Relaxed structures from a DFT study of these cases:
- an Al dangling bond (backed by three N) with Zn in place of the Al near the interface of Si3N4 on the polar faces of Al0.25Ga0.75N
- an Al dangling bond (backed by three N) near the interface of Si3N4 on the polar faces of Al0.25Ga0.75N

They can include metastable forms and reference structures, such as a clean host or a free molecule. Learned potentials proposed many of the starting structures, and made any amorphous part.

A periodic cell (Al19Ga55H20N146Si50Zn, charge -1, net moment 1 μB), relaxed in r2SCAN:
291
Lattice="11.4786 0 0 -0.4415 11.4701 0 -0.3003 -0.2072 23.7841" pbc="T T T"
H 7.281 10.322 0.013
N 10.198 1.2 0.47
N 0.043 6.632 0.534
N 9.174 4.409 0.674
N 6.991 1.981 0.771
N 3.832 2.716 0.828
N 0.75 3.522 0.832
N 6.09 5.027 0.759
N 2.127 8.9 0.832
N 10.565 9.683 0.813
N 4.304 11.081 0.772
N 1.637 0.418 0.931
N 3.103 5.807 0.93
N 8.305 7.373 0.911
N 5.245 8.044 0.901
N 7.471 10.425 0.999
Ga 8.741 2.498 1.242
Ga 10.142 7.859 1.328
Al 9.252 10.97 1.311
Ga 6.538 0.28 1.42
Ga 3.359 0.895 1.435
Al 0.407 1.679 1.351
Ga 5.69 3.189 1.393
Ga 10.952 4.873 1.396
Ga 7.836 5.574 1.44
Al 4.764 6.27 1.444
Ga 1.794 7.05 1.369
Al 0.842 10.191 1.408
Ga 2.581 4.101 1.452
Ga 6.989 8.635 1.537
Ga 3.903 9.332 1.492
N 8.793 2.517 3.244
N 9.232 10.941 3.225
N 0.363 1.757 3.263
N 5.666 3.324 3.348
N 10.968 4.848 3.304
N 10.107 7.845 3.284
N 0.866 10.08 3.316
N 6.53 0.21 3.363
N 3.493 0.957 3.377
N 2.579 4.061 3.396
N 7.827 5.55 3.359
N 4.827 6.332 3.363
N 1.74 7.116 3.362
N 6.951 8.617 3.442
N 3.901 9.323 3.413
Ga 1.687 0.449 3.926
Ga 10.104 1.246 3.943
Ga 7.001 2.017 3.933
Ga 9.205 4.289 3.95
Al 3.045 5.832 3.927
Ga 10.552 9.653 3.929
Ga 3.906 2.757 3.987
Ga 0.808 3.519 3.968
Al 6.09 5.06 3.971
Ga -0.028 6.612 3.989
Ga 8.336 7.346 3.974
Al 5.22 8.082 4.012
Al 2.14 8.86 3.995
Ga 7.46 10.438 3.969
Ga 4.348 11.148 4.035
N 3.003 5.849 5.845
N 1.699 0.466 5.89
N 10.105 1.234 5.888
N 6.993 1.962 5.897
N 3.901 2.755 5.923
N 0.78 3.547 5.916
N 9.257 4.305 5.892
N 6.112 5.047 5.853
N -0.024 6.563 5.934
N 8.341 7.365 5.905
N 5.197 8.135 5.888
N 2.17 8.857 5.893
N 10.543 9.656 5.874
N 7.429 10.461 5.914
N 4.375 11.134 5.981
Al 6.555 0.218 6.536
Ga 8.77 2.503 6.52
Ga 5.675 3.263 6.539
Ga 2.574 4.055 6.53
Al 10.988 4.806 6.525
Ga 7.88 5.561 6.5
Ga 4.779 6.325 6.521
Al 1.726 7.101 6.497
Ga 10.119 7.879 6.533
Ga 6.983 8.649 6.507
Al 3.898 9.37 6.528
Ga 9.22 10.924 6.548
Ga 3.457 0.97 6.572
Ga 0.391 1.742 6.58
Ga 0.838 10.152 6.559
N 6.549 0.221 8.434
N 10.994 4.799 8.41
N 7.832 5.561 8.43
N 1.732 7.102 8.381
N 6.953 8.633 8.445
N 3.93 9.335 8.414
N 3.433 1.01 8.526
N 0.43 1.705 8.538
N 8.766 2.51 8.45
N 5.639 3.291 8.491
N 2.622 4.013 8.478
N 4.835 6.324 8.473
N 10.112 7.915 8.467
N 0.856 10.199 8.522
N 9.226 10.922 8.487
Ga 9.208 4.315 9.035
Ga -0.035 6.606 9.033
Ga 8.323 7.367 9.019
Al 5.231 8.098 9.034
Ga 6.994 2.004 9.103
Al 3.905 2.765 9.108
Al 6.114 5.04 9.052
Ga 3.025 5.818 9.097
Ga 2.159 8.865 9.127
Ga 7.448 10.417 9.093
Ga 4.32 11.142 9.071
Al 1.728 0.462 9.208
Ga 10.104 1.245 9.153
Ga 0.847 3.522 9.168
Ga 10.568 9.7 9.194
N 6.135 5.014 10.94
N 8.348 7.388 10.926
N 5.224 8.094 10.918
N 3.909 2.775 11.01
N 9.193 4.324 10.957
N 2.986 5.857 11.039
N -0.018 6.668 10.951
N 7.453 10.402 11.047
N 4.301 11.049 11.007
N 1.792 0.39 11.108
N 9.99 1.289 11.059
N 7.028 1.992 11.07
N 0.843 3.6 11.115
N 2.197 8.797 11.088
N 10.572 9.756 11.2
Ga 10.973 4.881 11.523
Ga 6.499 0.163 11.587
Al 8.785 2.584 11.588
Ga 5.673 3.246 11.636
Ga 7.866 5.628 11.581
Ga 4.792 6.283 11.555
Ga 10.105 7.918 11.601
Ga 6.992 8.605 11.567
Al 3.94 9.272 11.609
Ga 3.511 0.974 11.69
Al 1.677 7.072 11.674
Zn 0.374 1.71 11.824
Ga 2.59 4.069 11.78
Ga 9.162 11.044 11.763
Ga 0.956 10.129 11.87
H 3.947 1.194 13.326
N 6.086 -0.052 13.407
N 8.909 2.957 13.399
N 10.78 5.211 13.457
N 8.069 5.783 13.501
N 5.008 6.114 13.455
N 9.992 7.829 13.499
N 6.977 8.288 13.457
N 1.393 7.145 13.552
N 4.057 8.688 13.564
N 5.572 3.163 13.71
N 2.953 4.281 13.657
N 8.994 0.002 13.825
N 1.582 9.823 13.829
H -0.026 4.541 13.856
Si 9.135 4.573 13.936
H 6.543 3.386 13.952
Si 8.394 7.424 14.004
Si 5.488 7.62 14.044
H 4.262 9.626 13.95
Si -0.218 6.844 14.112
Si 4.557 4.656 14.201
H 0.431 2.656 14.255
Si 2.382 8.338 14.317
Si 5.502 1.304 14.365
H 9.295 10.976 14.363
Si 6.931 11.186 14.491
Si 8.789 1.722 14.565
N 0.538 3.374 14.991
N 7.196 1.384 15.116
Si 2.164 3.888 15.104
Si 0.879 10.599 15.101
N 1.494 0.807 15.357
N 10.655 10.634 15.538
N 9.194 4.332 15.607
N 3.353 2.722 15.701
N 8.461 7.862 15.717
N 4.618 0.429 15.76
N 10.059 1.835 15.771
N 5.682 7.647 15.761
N 6.57 10.173 15.795
N 4.702 4.824 15.94
N -0.386 6.795 15.871
Si 10.601 3.451 16.015
N 2.798 8.039 16.014
Si -0.133 0.803 16.119
Si 2.997 1.161 16.134
H 9.059 5.132 16.21
N 1.941 5.24 16.243
Si 7.027 8.587 16.293
Si 9.803 7.588 16.747
Si 4.527 3.329 16.823
Si 4.363 7.92 16.751
N 1.281 10.035 16.755
Si 5.246 10.857 16.768
H 6.386 2.028 16.887
Si 3.438 5.381 17.045
Si 0.493 5.745 16.997
Si -0.37 10.2 17.155
Si 2.501 9.163 17.447
N 4.238 9.564 17.398
N 11.066 4.201 17.461
N 5.682 2.344 17.564
H 6.803 6.044 17.69
N 2.572 1.344 17.786
N 10.302 8.914 17.8
N -0.163 0.317 17.857
N 9.393 6.435 17.941
N 6.847 0.113 18.029
N 3.488 3.992 18.048
N 4.047 6.688 17.951
N 7.081 8.76 18.01
H 2.008 0.612 18.19
N 0.602 6.736 18.442
H 8.749 2.132 18.473
Si 7.922 5.99 18.643
Si 7.364 10.354 18.731
Si 2.658 2.726 18.784
Si 10.054 3.881 18.898
Si 5.914 1.272 18.996
N 9.627 2.201 18.983
N 8.346 4.425 19.189
Si 10.562 6.507 19.221
N 2.097 8.843 19.19
Si 10.35 0.681 19.273
N 8.969 10.666 19.366
Si 10.105 9.293 19.498
Si 6.495 8.12 19.57
Si 4.266 6.272 19.669
N 4.971 -0.063 19.808
N 1.283 3.022 19.816
Si 1.6 7.261 19.79
N 10.918 4.971 19.929
N 3.79 2.305 19.983
N 5.418 4.901 20.015
N 2.558 5.853 20.129
N 7.493 6.858 20.101
N 4.887 7.918 20.124
N 6.387 2.476 20.218
N 9.897 7.766 20.172
N 6.631 9.75 20.172
Si 7.103 4.041 20.286
N 2.133 0.314 20.365
Si 1.711 10.058 20.434
Si 1.115 4.648 20.463
N -0.035 9.885 20.459
Si 3.766 0.742 20.647
Si 4.884 3.369 20.602
Si 4.775 9.736 20.653
Si 1.119 1.594 20.904
N 10.979 0.933 20.995
H -0.394 10.701 20.97
Si 8.69 7.37 21.32
N 0.702 7.365 21.415
H 0.162 8.23 21.373
N 3.132 9.874 21.529
Si 7.255 10.091 21.768
N 8.362 0.28 22.016
N 7.345 4.316 22.027
N 0.768 4.826 22.178
N 9.543 6.027 22.215
N 8.202 8.744 22.172
N 4.066 0.94 22.326
N 4.505 3.645 22.262
N 5.525 10.146 22.259
H 7.561 0.821 22.367
Si 9.803 1.254 22.372
N 1.663 2.295 22.39
N 10.104 3.034 22.375
H 5.472 6.138 22.386
Si -0.165 6.241 22.499
Si 8.954 4.402 22.684
Si 5.762 4.748 22.79
Si 4.045 10.827 22.807
Si 3.419 2.412 22.892
Si 0.366 3.348 22.894
H 1.903 8.674 23.595
H 10.214 9.453 23.573
H 7.948 7.326 23.685
H 4.974 7.897 23.665

A periodic cell (Al19Ga55H20N146Si50Zn, charge +1, net moment 1 μB), relaxed in r2SCAN:
291
Lattice="11.4786 0 0 -0.4415 11.4701 0 -0.3003 -0.2072 23.7841" pbc="T T T"
H 7.285 10.316 0.02
N 10.198 1.202 0.474
N 0.044 6.633 0.538
N 9.174 4.409 0.68
N 6.991 1.982 0.778
N 3.833 2.717 0.833
N 0.751 3.523 0.837
N 6.088 5.027 0.764
N 2.128 8.901 0.84
N 10.565 9.683 0.821
N 4.303 11.085 0.775
N 1.637 0.42 0.94
N 3.103 5.806 0.941
N 8.305 7.372 0.919
N 5.245 8.045 0.908
N 7.471 10.425 1.006
Ga 8.741 2.499 1.246
Ga 10.142 7.86 1.331
Al 9.253 10.97 1.316
Ga 6.539 0.28 1.423
Ga 3.358 0.897 1.442
Al 0.407 1.68 1.357
Ga 5.69 3.188 1.4
Ga 10.953 4.873 1.402
Ga 7.835 5.573 1.445
Al 4.764 6.272 1.449
Ga 1.795 7.052 1.374
Al 0.843 10.191 1.414
Ga 2.58 4.1 1.459
Ga 6.989 8.633 1.543
Ga 3.904 9.334 1.495
N 9.233 10.941 3.234
N 0.363 1.756 3.273
N 8.795 2.515 3.253
N 10.969 4.846 3.313
N 10.108 7.844 3.291
N 0.866 10.081 3.325
N 6.531 0.208 3.371
N 3.493 0.957 3.387
N 5.666 3.322 3.357
N 2.579 4.057 3.407
N 7.828 5.547 3.367
N 4.828 6.33 3.37
N 1.74 7.114 3.371
N 3.901 9.323 3.42
N 6.952 8.615 3.45
Ga 1.687 0.448 3.926
Ga 10.104 1.244 3.946
Ga 7.002 2.014 3.932
Al 3.046 5.831 3.924
Ga 10.553 9.651 3.929
Ga 3.907 2.755 3.989
Ga 0.808 3.517 3.971
Ga 9.205 4.287 3.95
Al 6.091 5.058 3.973
Ga -0.028 6.611 3.99
Ga 8.337 7.343 3.973
Al 5.22 8.08 4.011
Al 2.141 8.859 3.996
Ga 7.461 10.436 3.967
Ga 4.348 11.145 4.034
N 1.699 0.463 5.904
N 10.108 1.23 5.902
N 6.995 1.959 5.905
N 3.903 2.751 5.934
N 0.781 3.542 5.931
N 9.258 4.3 5.902
N 6.112 5.043 5.86
N 3.005 5.845 5.851
N -0.024 6.56 5.942
N 8.343 7.36 5.91
N 5.197 8.13 5.893
N 2.17 8.854 5.901
N 10.545 9.653 5.882
N 7.43 10.457 5.92
N 4.376 11.131 5.989
Al 6.556 0.214 6.529
Ga 8.77 2.5 6.514
Ga 5.677 3.259 6.533
Ga 2.578 4.053 6.521
Al 10.987 4.805 6.52
Ga 7.881 5.558 6.494
Ga 4.781 6.321 6.514
Al 1.727 7.096 6.491
Ga 10.12 7.875 6.527
Ga 6.984 8.643 6.498
Al 3.9 9.366 6.522
Ga 9.22 10.917 6.54
Ga 3.46 0.964 6.565
Ga 0.392 1.738 6.578
Ga 0.839 10.146 6.552
N 6.55 0.215 8.436
N 10.994 4.799 8.418
N 7.835 5.554 8.433
N 1.735 7.094 8.385
N 6.954 8.623 8.444
N 3.931 9.328 8.416
N 3.436 1 8.536
N 8.766 2.502 8.46
N 5.64 3.284 8.498
N 2.626 4.01 8.487
N 4.837 6.316 8.479
N 10.113 7.914 8.471
N 0.859 10.191 8.532
N 9.224 10.914 8.493
N 0.43 1.701 8.571
Ga 9.206 4.312 9.027
Al 6.117 5.035 9.044
Ga -0.034 6.61 9.024
Ga 8.324 7.36 9.009
Al 5.233 8.091 9.024
Ga 10.083 1.23 9.129
Ga 6.99 1.997 9.09
Al 3.909 2.756 9.096
Ga 0.851 3.542 9.13
Ga 3.034 5.818 9.084
Ga 2.165 8.854 9.113
Ga 7.441 10.402 9.074
Ga 4.326 11.131 9.057
Al 1.743 0.442 9.191
Ga 10.568 9.693 9.184
N 6.138 5.007 10.945
N 8.351 7.381 10.923
N 5.222 8.085 10.916
N 3.912 2.763 11.015
N 9.197 4.314 10.955
N -0.014 6.668 10.95
N 7.443 10.391 11.036
N 4.295 11.038 11.003
N 1.783 0.388 11.144
N 9.994 1.27 11.08
N 7.033 1.981 11.069
N 0.852 3.616 11.128
N 2.992 5.849 11.051
N 2.199 8.788 11.085
N 10.572 9.756 11.208
Zn 0.384 1.732 11.428
Ga 10.959 4.898 11.519
Ga 4.805 6.281 11.545
Ga 6.496 0.152 11.573
Al 8.78 2.583 11.585
Ga 5.686 3.239 11.617
Ga 7.872 5.625 11.575
Ga 10.101 7.912 11.597
Ga 6.99 8.592 11.557
Al 3.941 9.262 11.602
Ga 3.533 0.954 11.696
Ga 2.622 4.065 11.731
Al 1.676 7.066 11.671
Ga 9.135 11.007 11.747
Ga 0.956 10.09 11.863
H 3.932 1.182 13.313
N 6.106 -0.055 13.399
N 8.936 2.949 13.395
N 10.768 5.214 13.453
N 8.055 5.777 13.502
N 4.992 6.115 13.462
N 9.988 7.823 13.496
N 6.973 8.284 13.451
N 1.405 7.113 13.559
N 4.051 8.686 13.562
N 5.592 3.153 13.729
N 2.999 4.261 13.69
N 9.023 -0.01 13.813
H -0.041 4.538 13.844
N 1.558 9.797 13.824
H 6.574 3.367 13.942
Si 9.13 4.572 13.937
H 4.253 9.624 13.949
Si 8.39 7.422 14.009
Si 5.484 7.636 14.05
Si -0.226 6.842 14.118
Si 4.639 4.655 14.238
Si 2.382 8.327 14.326
Si 5.558 1.294 14.367
H 0.486 2.625 14.354
H 9.313 10.96 14.366
Si 6.955 11.166 14.479
Si 8.807 1.714 14.559
N 0.538 3.414 14.989
N 7.223 1.371 15.11
Si 0.878 10.589 15.103
Si 2.134 3.959 15.162
N 1.486 0.818 15.294
N 10.659 10.636 15.543
N 9.181 4.33 15.609
N 4.625 0.472 15.735
N 10.088 1.842 15.746
N 3.313 2.78 15.697
N 8.458 7.865 15.717
N 5.68 7.654 15.76
N 6.574 10.175 15.79
N -0.389 6.803 15.871
Si 10.588 3.466 16.029
N 4.731 4.834 15.959
N 2.797 8.048 16.019
Si -0.134 0.797 16.136
Si 2.994 1.172 16.086
H 9.03 5.128 16.213
N 1.948 5.291 16.255
Si 7.028 8.59 16.304
Si 4.551 3.349 16.841
Si 9.798 7.595 16.756
Si 4.367 7.941 16.756
N 1.294 10.064 16.751
Si 5.259 10.877 16.77
H 6.411 2.049 16.902
Si 0.481 5.773 17.017
Si 3.452 5.41 17.064
Si -0.362 10.202 17.166
N 4.235 9.591 17.378
N 11.076 4.215 17.46
Si 2.503 9.18 17.457
N 5.684 2.347 17.56
N 2.565 1.374 17.734
H 6.812 6.05 17.689
N 10.306 8.919 17.802
N -0.149 0.326 17.857
N 9.398 6.439 17.946
N 6.842 0.126 18.025
N 3.478 3.994 18.025
N 4.062 6.709 17.958
N 7.077 8.769 18.013
H 1.984 0.642 18.121
N 0.599 6.755 18.448
H 8.713 2.15 18.557
Si 7.924 5.996 18.651
Si 7.362 10.365 18.736
Si 2.658 2.725 18.784
Si 10.056 3.892 18.907
Si 5.901 1.275 19.012
N 9.642 2.212 18.966
N 8.352 4.43 19.193
Si 10.562 6.518 19.237
N 2.1 8.855 19.184
Si 10.353 0.691 19.282
N 8.972 10.678 19.353
Si 10.103 9.301 19.506
Si 6.5 8.13 19.582
Si 4.276 6.287 19.689
N 4.972 -0.067 19.805
N 1.298 3.029 19.817
Si 1.602 7.273 19.799
N 3.826 2.292 19.94
N 10.929 4.978 19.928
N 5.416 4.902 20.002
N 2.563 5.86 20.119
N 7.493 6.862 20.105
N 4.89 7.93 20.131
N 6.399 2.48 20.217
N 9.892 7.777 20.178
N 6.636 9.761 20.176
N 2.136 0.329 20.337
Si 7.11 4.046 20.296
Si 1.712 10.071 20.431
Si 1.122 4.655 20.472
N -0.033 9.895 20.453
Si 3.768 0.739 20.645
Si 4.89 3.369 20.603
Si 4.776 9.742 20.662
Si 1.121 1.598 20.907
N 10.982 0.939 20.994
H -0.392 10.707 20.972
Si 8.689 7.375 21.332
N 0.704 7.369 21.411
H 0.165 8.235 21.375
N 3.128 9.888 21.525
Si 7.254 10.101 21.777
N 8.362 0.289 22.015
N 7.343 4.322 22.031
N 0.773 4.83 22.182
N 9.545 6.03 22.215
N 8.198 8.751 22.177
N 4.064 0.948 22.321
N 4.499 3.647 22.256
N 5.522 10.154 22.261
H 7.561 0.831 22.362
Si 9.802 1.259 22.383
N 1.664 2.298 22.389
N 10.106 3.038 22.376
H 5.463 6.136 22.385
Si -0.163 6.243 22.507
Si 8.955 4.405 22.691
Si 5.759 4.749 22.797
Si 4.043 10.835 22.813
Si 3.418 2.415 22.899
Si 0.367 3.351 22.899
H 1.902 8.675 23.602
H 10.216 9.455 23.58
H 7.946 7.323 23.692
H 4.975 7.897 23.671

A periodic cell (Al19Ga55H20N146Si50Zn, charge +2), relaxed in r2SCAN:
291
Lattice="11.4786 0 0 -0.4415 11.4701 0 -0.3003 -0.2072 23.7841" pbc="T T T"
H 7.279 10.32 0.017
N 10.199 1.201 0.471
N 0.042 6.633 0.535
N 9.173 4.407 0.676
N 6.991 1.982 0.784
N 3.832 2.717 0.83
N 0.747 3.524 0.837
N 6.086 5.027 0.757
N 2.127 8.903 0.832
N 10.565 9.685 0.814
N 4.302 11.085 0.775
N 8.303 7.372 0.914
N 5.244 8.046 0.9
N 1.639 0.427 0.965
N 3.094 5.805 0.968
N 7.469 10.425 1.003
Ga 8.743 2.501 1.249
Ga 10.135 7.863 1.332
Al 9.25 10.969 1.317
Ga 6.54 0.276 1.429
Al 0.391 1.692 1.363
Ga 5.69 3.193 1.402
Ga 10.947 4.876 1.404
Ga 7.836 5.574 1.443
Al 4.779 6.277 1.448
Ga 1.777 7.064 1.381
Al 0.837 10.18 1.415
Ga 3.375 0.9 1.45
Ga 2.57 4.081 1.464
Ga 6.989 8.635 1.542
Ga 3.905 9.333 1.497
N 8.795 2.516 3.249
N 9.233 10.942 3.23
N 0.364 1.757 3.272
N 10.969 4.848 3.311
N 10.108 7.847 3.287
N 0.867 10.086 3.319
N 6.531 0.211 3.37
N 3.491 0.959 3.387
N 5.666 3.323 3.353
N 2.58 4.063 3.403
N 7.827 5.55 3.362
N 4.824 6.331 3.362
N 1.742 7.117 3.365
N 6.951 8.616 3.447
N 3.901 9.326 3.417
Ga 1.686 0.451 3.939
Ga 10.102 1.243 3.949
Ga 7.003 2.016 3.938
Al 3.046 5.835 3.934
Ga 10.55 9.654 3.932
Ga 3.909 2.758 3.993
Ga 0.806 3.521 3.975
Ga 9.204 4.29 3.953
Al 6.092 5.06 3.973
Ga -0.032 6.613 3.992
Ga 8.336 7.346 3.974
Al 5.221 8.084 4.013
Al 2.144 8.865 3.998
Ga 7.461 10.437 3.97
Ga 4.35 11.147 4.039
N 1.7 0.467 5.906
N 10.109 1.235 5.9
N 6.996 1.964 5.904
N 3.902 2.756 5.932
N 0.783 3.546 5.928
N 9.259 4.304 5.899
N 6.112 5.048 5.857
N 3.005 5.85 5.851
N -0.022 6.565 5.938
N 8.344 7.364 5.908
N 5.197 8.134 5.89
N 2.17 8.858 5.897
N 10.546 9.658 5.88
N 7.431 10.461 5.919
N 4.376 11.136 5.988
Al 6.558 0.218 6.532
Ga 8.771 2.504 6.518
Ga 5.678 3.265 6.535
Ga 2.579 4.058 6.526
Al 10.988 4.809 6.521
Ga 7.882 5.563 6.495
Ga 4.783 6.326 6.518
Al 1.728 7.102 6.494
Ga 10.12 7.88 6.529
Ga 6.985 8.647 6.499
Al 3.901 9.37 6.525
Ga 9.221 10.922 6.543
Ga 3.462 0.969 6.571
Ga 0.392 1.743 6.583
Ga 0.839 10.15 6.558
N 6.551 0.22 8.437
N 10.997 4.804 8.416
N 7.838 5.559 8.432
N 1.736 7.101 8.384
N 6.956 8.629 8.443
N 3.933 9.334 8.416
N 3.438 1.008 8.538
N 8.768 2.508 8.46
N 5.641 3.29 8.496
N 2.629 4.017 8.485
N 4.839 6.323 8.476
N 10.114 7.92 8.47
N 0.86 10.197 8.534
N 9.226 10.92 8.493
N 0.432 1.708 8.57
Ga 9.209 4.317 9.028
Al 6.119 5.04 9.043
Ga -0.032 6.615 9.024
Ga 8.325 7.366 9.009
Al 5.236 8.097 9.025
Ga 10.086 1.236 9.131
Ga 6.991 2.003 9.092
Al 3.91 2.766 9.102
Ga 0.855 3.55 9.134
Ga 3.036 5.826 9.086
Ga 2.166 8.86 9.114
Ga 7.443 10.407 9.074
Ga 4.328 11.137 9.058
Al 1.743 0.45 9.194
Ga 10.57 9.698 9.185
N 6.142 5.013 10.942
N -0.012 6.675 10.95
N 8.354 7.388 10.924
N 5.227 8.092 10.917
N 3.913 2.774 11.018
N 9.201 4.32 10.956
N 2.996 5.862 11.042
N 7.446 10.397 11.036
N 4.296 11.047 11.007
N 1.786 0.399 11.149
N 9.998 1.277 11.081
N 7.035 1.987 11.069
N 0.857 3.626 11.126
N 2.201 8.797 11.085
N 10.574 9.763 11.211
Zn 0.387 1.746 11.433
Ga 10.964 4.903 11.517
Ga 4.807 6.286 11.543
Ga 6.5 0.16 11.568
Al 8.782 2.588 11.585
Ga 5.687 3.247 11.623
Ga 7.873 5.629 11.568
Ga 10.104 7.917 11.593
Ga 6.993 8.599 11.558
Al 3.944 9.268 11.6
Ga 3.537 0.97 11.684
Al 1.68 7.072 11.666
Ga 9.137 11.015 11.745
Ga 2.621 4.086 11.759
Ga 0.96 10.1 11.86
H 3.965 1.2 13.329
N 6.104 -0.048 13.395
N 8.938 2.952 13.396
N 10.777 5.215 13.453
N 8.067 5.785 13.498
N 5.02 6.114 13.457
N 9.989 7.819 13.496
N 6.977 8.295 13.456
N 1.402 7.131 13.554
N 4.055 8.687 13.564
N 5.587 3.159 13.72
N 2.981 4.292 13.671
N 9.015 -0.005 13.815
H -0.031 4.537 13.844
N 1.565 9.807 13.826
Si 9.14 4.573 13.936
H 6.562 3.374 13.953
Si 8.39 7.431 14.011
Si 5.49 7.634 14.047
H 4.257 9.624 13.953
Si -0.218 6.84 14.117
Si 4.605 4.652 14.218
Si 5.516 1.302 14.35
H 0.479 2.617 14.348
Si 2.385 8.334 14.314
H 9.306 10.963 14.364
Si 6.948 11.172 14.479
Si 8.8 1.718 14.558
N 0.544 3.401 14.988
N 7.206 1.374 15.1
Si 2.157 3.936 15.128
Si 0.873 10.587 15.105
N 1.478 0.812 15.305
N 10.653 10.628 15.543
N 9.19 4.334 15.608
N 4.618 0.452 15.741
N 3.325 2.752 15.7
N 8.462 7.866 15.719
N 10.078 1.839 15.751
N 5.684 7.65 15.761
N 6.569 10.174 15.788
N -0.383 6.8 15.873
Si 10.595 3.46 16.024
N 4.718 4.826 15.95
N 2.802 8.046 16.015
Si -0.141 0.793 16.135
Si 2.983 1.167 16.102
H 9.041 5.131 16.212
N 1.949 5.272 16.25
Si 7.029 8.589 16.3
Si 4.533 3.335 16.827
Si 9.802 7.589 16.754
Si 4.37 7.924 16.757
N 1.287 10.052 16.753
Si 5.256 10.875 16.764
H 6.399 2.039 16.901
Si 0.487 5.759 17.01
Si 3.45 5.395 17.058
Si -0.369 10.197 17.164
N 4.228 9.581 17.375
N 11.075 4.206 17.463
Si 2.496 9.171 17.457
N 5.666 2.327 17.557
H 6.811 6.044 17.69
N 2.554 1.355 17.751
N 10.305 8.911 17.806
N -0.158 0.317 17.859
N 9.4 6.436 17.948
N 6.836 0.116 18.026
N 3.481 3.991 18.037
N 4.055 6.699 17.957
N 7.075 8.766 18.012
H 1.984 0.624 18.151
N 0.604 6.743 18.448
H 8.722 2.142 18.54
Si 7.927 5.988 18.647
Si 7.36 10.36 18.736
Si 2.658 2.718 18.782
Si 10.058 3.882 18.905
Si 5.892 1.265 19.008
N 9.639 2.205 18.976
N 8.357 4.427 19.196
Si 10.566 6.511 19.234
N 2.101 8.846 19.187
Si 10.35 0.684 19.282
N 8.968 10.671 19.359
Si 10.1 9.3 19.503
Si 6.501 8.126 19.576
Si 4.276 6.277 19.682
N 4.97 -0.082 19.808
N 1.305 3.022 19.83
Si 1.606 7.264 19.796
N 3.829 2.28 19.937
N 10.938 4.972 19.929
N 5.422 4.899 20.002
N 2.566 5.855 20.128
N 7.501 6.862 20.103
N 4.892 7.92 20.127
N 6.397 2.475 20.208
N 9.892 7.771 20.18
N 6.636 9.754 20.177
N 2.134 0.317 20.348
Si 7.113 4.04 20.293
Si 1.71 10.061 20.435
Si 1.134 4.649 20.475
N -0.036 9.884 20.459
Si 3.767 0.731 20.645
Si 4.887 3.366 20.596
Si 4.777 9.729 20.665
Si 1.118 1.587 20.91
N 10.98 0.929 20.997
H -0.397 10.694 20.981
Si 8.688 7.369 21.338
N 0.693 7.361 21.404
H 0.165 8.235 21.376
N 3.127 9.875 21.531
Si 7.255 10.096 21.777
N 8.359 0.285 22.015
N 7.343 4.314 22.028
N 0.778 4.825 22.186
N 9.546 6.022 22.212
N 8.2 8.746 22.179
N 4.065 0.94 22.321
N 4.496 3.642 22.251
N 5.523 10.145 22.262
H 7.557 0.826 22.361
Si 9.8 1.254 22.38
N 1.659 2.282 22.399
N 10.106 3.034 22.372
H 5.46 6.133 22.378
Si -0.166 6.237 22.507
Si 8.953 4.398 22.69
Si 5.759 4.746 22.79
Si 4.045 10.828 22.814
Si 3.419 2.409 22.897
Si 0.363 3.345 22.899
H 1.904 8.675 23.595
H 10.211 9.455 23.574
H 7.941 7.325 23.688
H 4.977 7.904 23.664
